DFT results

Mg$_6$SbP$_2$As [C2/m] was studied in PET-OMat-S (machine-learned potential) (remark: doubtful: the cell and its end members may not have kept one structure), where its excess enthalpy over a mechanical mixture of R$\bar{3}$m Mg$_6$P$_3$As and R$\bar{3}$m Mg$_6$Sb$_3$As equals -0.130 meV per atom.